First-principles data

monoclinic Mn5(HPO4)2(PO4)2·4H2O [C2/c]
functional: r2SCAN+U
remark: the magnetic order is undecided
net magnetic moment μ: 0.13 μ_B/atom

trigonal Ag3BiI6 (silver bismuth iodide) [P312]
functional: DFT-HSE06
net magnetic moment μ: 0.00 μ_B/atom

cubic As3GeSc4 [Pm-3m]
functional: DFT-r2SCAN
net magnetic moment μ: 0.00 μ_B/atom

tetragonal HoIO [P4/nmm]
functional: r2SCAN+D4
remark: 4f moments left out
net magnetic moment μ: 0.00 μ_B/atom

rhombohedral BS2Ta2 [R-3m]
functional: r2SCAN+rVV10
net magnetic moment μ: 0.00 μ_B/atom

cubic Li2IrAs (lithium iridium arsenide) [F-43m]
functional: DFT-r2SCAN
net magnetic moment μ: 0.00 μ_B/atom

orthorhombic Li4Mg4Si3 (lithium magnesium silicide) [Immm]
functional: DFT-r2SCAN
net magnetic moment μ: 0.00 μ_B/atom

rhombohedral CeMgNi3Cu intermetallic [R3m]
functional: DFT-r2SCAN
remark: the magnetic order is undecided
net magnetic moment μ: 0.05 μ_B/atom

rhombohedral Hf2Ru3As2 (hafnium ruthenium arsenide) [R3m]
functional: r2SCAN+rVV10
net magnetic moment μ: 0.00 μ_B/atom

Ta3W2NiSi3 [Amm2]
functional: DFT-r2SCAN
net magnetic moment μ: 0.00 μ_B/atom

cubic Na3Bi4 intermetallic [I-43d]
functional: r2SCAN+rVV10
net magnetic moment μ: 0.00 μ_B/atom

Y8C6I9 [C2/m]
functional: r2SCAN+rVV10
net magnetic moment μ: 0.00 μ_B/atom